Computed values

r²SCAN+rVV10 with HSE06 band edges run on orthorhombic PtSi(011) deposited on hexagonal YCuO2(10-10) (remark: this method failed a lab check: a barrier's change between two metals on one substrate) finished: barrier height ΦBn = 1.50 eV, barrier height ΦBp = 2.43 eV
r²SCAN+rVV10 with HSE06 band edges run on hexagonal C(0001) deposited on scheelite-type CaZnF4(101) (remark: this method failed a lab check: a barrier's change between two metals on one substrate) finished: barrier height ΦBn = 2.26 eV, barrier height ΦBp = 5.56 eV
r²SCAN+rVV10 with HSE06 band edges run on tetragonal TiAl(101) deposited on rhombohedral Y6WO12(10-11) (remark: this method failed a lab check: a barrier's change between two metals on one substrate) finished: barrier height ΦBn = 0.208 eV, barrier height ΦBp = 4.21 eV
r²SCAN+rVV10 with HSE06 band edges run on fcc Ag(111) deposited on monoclinic Lu2WO6(100) (remark: this method failed a lab check: a barrier's change between two metals on one substrate) finished: barrier height ΦBn = 1.00 eV, barrier height ΦBp = 3.74 eV